{"formula": "corundum (Al2O3)", "case": "Ga_Al, charge +1, spin 1/2, about C1 symmetry, nucleus: Al with 6 O at 1.84 to 1.96 Å, 1.93 Å from the atom with the most spin", "xc": "PBEsol on HSE06 geometries", "quadrupole coupling eQVzz/h of ²⁷Al [MHz]": 2.24, "net spin on the atom (in its Voronoi cell) [electrons]": -0.002}
{"formula": "AlN", "case": "v_N, charge +2, spin 1/2, about C3v symmetry, nucleus: Al with 4 N at 1.88 to 1.89 Å, 3.14 Å from the atom with the most spin", "xc": "DD-PBE0 on HSE06 geometries", "quadrupole coupling eQVzz/h of ²⁷Al [MHz]": -0.75, "net spin on the atom (in its Voronoi cell) [electrons]": 0.005}